Computed values

We ran HSE06 on r²SCAN+rVV10 geometries on a substrate-free Hf0.5Zr0.5O2 film with a thickness of 4 cation layers, cut parallel to the (001) plane of the polar Pca21 crystal (polar c axis, alternating Hf/Zr planes, (1×2) surface cell, 1 O²⁻ added to the positive face and as many removed from the negative face per 53 Å²) (remark: not checked against measurements; it may have no barrier to the lower form; only metastable; the k-mesh can miss a band edge) and found that its ionisation energy (polarization's positive face) is 8.68 eV, its ionisation energy (polarization's negative face) is 7.86 eV, its electron affinity (polarization's positive face) is 3.88 eV, its electron affinity (polarization's negative face) is 3.06 eV and its calculated band gap (counting any surface states) is 4.80 eV. We ran r²SCAN+rVV10 on a substrate-free HfO2 film with a thickness of 5 cation layers, cut parallel to the (111) plane of the polar Pca21 crystal (polar axis ∥ c, 1 × (O → N at the P+ surface, O → F at the P− surface)/45 Å²) (remark: not checked against measurements; the k-mesh can miss a band edge) and found that its ionisation energy (polarization's positive face) is 6.58 eV, its ionisation energy (polarization's negative face) is 6.96 eV, its electron affinity (polarization's positive face) is 2.16 eV, its electron affinity (polarization's negative face) is 2.54 eV and its calculated band gap (counting any surface states) is 4.42 eV. We ran r²SCAN+rVV10 on a substrate-free ZrO2 film with a thickness of 8 cation layers, cut parallel to the (001) plane of the polar Pca21 crystal (polarization along c, 1 F⁻ adsorbed on the positive surface and 1 O replaced by F on the negative surface per 27 Å² cell) (remark: the same calculation in HSE06 missed its lab check; the k-mesh can miss a band edge) and found that its ionisation energy (from the bulk band edge, polarization's positive face) is 6.63 eV and its ionisation energy (from the bulk band edge, polarization's negative face) is 7.56 eV.